{"compound": "ZrGeSSe3", "space_group": "Cmc21", "method": "vdW-DF3-opt1", "electron effective mass [mₑ]": 0.47}
{"compound": "Cd2Ge2P3As", "space_group": "C2", "method": "GAM", "electron effective mass [mₑ]": 0.07}